{"formula": "SnHg3ZnS5", "sg": "R3m, no. 160", "xc": "PBEsol", "V/N [Å³ per atom]": 25}
{"formula": "SrCaSi", "sg": "P42/mmc", "xc": "PBEsol", "bulk modulus [GPa]": 34}
{"formula": "HfSn2SSe5", "sg": "P3m1, no. 156", "xc": "HSE06+D3(BJ)", "remark": "doubtful: it includes the strain energy of another functional's geometry", "formation energy per atom [eV atom⁻¹]": -0.8}
{"formula": "Pd2Cl5F3", "sg": "Cm, no. 8", "xc": "r2SCAN", "computed Eg [eV]": 0.4}